Computed values

Formula & Symmetry & System & Functional & Energy relative to the unstrained cell [meV/atom] & Mean in-plane stress, positive in tension [GPa] \\
\hline
Cd1 S1 Se1 Zn1 & R3m, rhombohedral & +1% isotropic strain within the (0001) plane & Stillinger-Weber (force field) & 2.052 & 1.378 \\